First-principles data

At the MACE-MPA-0 (machine-learned potential) level, Mg at the Si position (Mg_Si) (site 3 of 5) in ordered Si₀.₅Ge₀.₅ (No. 25) (1 in 16) shows an energy of substitution of 0.86 eV.

According to DFT-PBEsol, Pd substituting for Cu in TiCu2Al (Fm-3m) (1 in 16) (remark: doubtful) has an energy of substitution of -1.08 eV.

At the DFT-PBEsol level, Ga substituting for Zn (site 4 of 5) in MgZn5S4Se2 (Cm) (1 in 10) shows an energy of substitution of 1.42 eV.

According to MACE-MPA-0 (machine-learned potential), Nb at the Zr position (Nb_Zr) in Zr-Co-Zn compound Zr₂CoZn (No. 123) (1 in 16) has an energy of substitution of 0.30 eV.

At the DFT-PBEsol level, Pd at the Al position (Pd_Al) (6-fold site) in delta-Al₃Ni₂ (No. 164) (1 in 18) shows an energy of substitution of 1.48 eV.

At the BEEF-vdW level, In at the Al position (In_Al) in Ta₅Al₃C (tantalum aluminum carbide) (No. 162) (1 in 18) (remark: doubtful: it includes the strain energy of another functional's geometry) shows an energy of substitution of 1.54 eV.

According to DFT-r2SCAN, Cl substituting for I in a sheet of ZrS2I2 (1 in 12) has an energy of substitution of -0.97 eV.

At the r²SCAN+SOC level, Zn at the Al position (Zn_Al) (next to 8 Al, 1 Mo, 1 Ti and 2 W) in Ti-W-Mo-Al compound TiWMoAl₉ (No. 42) (1 in 27) shows an energy of substitution of -0.09 eV.

At the DFT-r2SCAN level, Pb at the As position (Pb_As) (next to 3 Hf and 3 Ta) in HfTa₃C₂As₂ (No. 156) (1 in 8) shows an energy of substitution of 2.82 eV.

According to MS-B86bl, In at the Ga position (In_Ga) in SrGaSi (strontium gallium silicide) (No. 187) (1 in 8) (remark: doubtful: it includes the strain energy of another functional's geometry) has an energy of substitution of 0.54 eV.

According to MACE-MPA-0 (machine-learned potential), I at the Se position (I_Se) (site 5 of 5) in ZrPt₃Se₅Te₃ (No. 156) (1 in 15) (remark: doubtful: it includes the strain energy of another functional's geometry) has an energy of substitution of 0.25 eV.

At the DFT-r2SCAN level, Mg substituting for Pd (site 2 of 3) in vysotskite (PdS) (P42/m) (1 in 16) shows an energy of substitution of -1.54 eV.

According to DFT-PBEsol, Fe at the Cu position (Fe_Cu) in Mn-Cu-Ga compound MnCuGa (No. 194) (1 in 12) has an energy of substitution of 0.01 eV.

At the DFT (LDA) level, Se at the P position (Se_P) in ordered Ba₀.₅Sr₀.₅PdP (No. 164) (1 in 8) (remark: doubtful: it includes the strain energy of another functional's geometry) shows an energy of substitution of -0.80 eV.

According to MACE-MPA-0 (machine-learned potential), Sb at the S position (Sb_S) in ordered NaAlS₀.₅Se₁.₅ (No. 5) (1 in 6) has an energy of substitution of 2.92 eV.

At the rev-vdW-DF2 level, Sc at the Ti position (Sc_Ti) in Ti-Pt-Cu compound TiPtCu₄ (No. 216) (1 in 4) (remark: doubtful: it includes the strain energy of another functional's geometry) shows an energy of substitution of -0.81 eV.

At the DFT (LDA) level, P at the C position (P_C) in Y₂CS (No. 166) (1 in 7) (remark: doubtful: it includes the strain energy of another functional's geometry) shows an energy of substitution of -2.47 eV.

According to DFT-r2SCAN, Ge at the Al position (Ge_Al) in Pt-Al compound Pt₃Al (No. 221) (1 in 8) has an energy of substitution of 1.80 eV.

According to vdW-DF2, Mn substituting for Mo in TiNbMo (P3m1) (1 in 9) (remark: doubtful: it includes the strain energy of another functional's geometry) has an energy of substitution of 0.15 eV.

According to HSE06+D3(BJ), I substituting for Te (site 1 of 4) in AuGaTe2 (P1) (1 in 12) (remark: doubtful) has an energy of substitution of 0.10 eV.

According to DFT-HSE06, In at the Pd position (In_Pd) (next to 6 Pd, 1 Pt and 5 Sb) in PtPd₃Sb (platinum palladium antimonide) (No. 12) (1 in 18) has an energy of substitution of 0.64 eV.

At the PET-OMAD-S (machine-learned potential) level, In at the Sn position (In_Sn) in MgSnPAs (No. 24) (1 in 8) shows an energy of substitution of 0.28 eV.

According to DFT-HSE06, Al at the Si position (Al_Si) (site 1 of 4) in Si₂CGe (No. 26) (1 in 16) (remark: doubtful: it includes the strain energy of another functional's geometry) has an energy of substitution of -0.65 eV.

At the rVV10 level, Si at the Ti position (Si_Ti) in 1T-titanium(IV) selenide (1 in 9) shows an energy of substitution of 2.96 eV.

According to r²SCAN+D3(BJ), Br at the S position (Br_S) (site 3 of 6) in ordered SnS₁.₅Te₀.₅ (No. 156) (1 in 18) has an energy of substitution of 0.06 eV.

At the DFT-PBEsol level, W at the Ta position (W_Ta) in TiTa₂B₄ (titanium tantalum boride) (No. 71) (1 in 10) shows an energy of substitution of 0.74 eV.

At the GAM level, S at the Se position (S_Se) in BeAg₂GeSe₄ (No. 82) (1 in 16) (remark: doubtful: it includes the strain energy of another functional's geometry) shows an energy of substitution of -0.19 eV.

At the DFT-r2SCAN level, Bi substituting for Si in SrSiO3 (Pm-3m) (1 in 8) shows an energy of substitution of 6.30 eV.

At the DFT-r2SCAN level, As substituting for Au in AuIn2 (Fm-3m) (1 in 8) (remark: doubtful) shows an energy of substitution of 1.04 eV.

According to optB86b-vdW, Co substituting for Ru in Hf2RuSi2 (C2/m) (1 in 6) (remark: doubtful: it includes the strain energy of another functional's geometry) has an energy of substitution of 0.06 eV.

At the MACE-MPA-0 (machine-learned potential) level, Co at the Pt position (Co_Pt) in Mg-Ti-Ir-Pt compound MgTiIrPt (No. 119) (1 in 8) shows an energy of substitution of 1.31 eV.

At the DFT-HSE06 level, F at the O position (F_O) in La₅B₂N₄O₂ (No. 2) (1 in 4) shows an energy of substitution of 0.54 eV.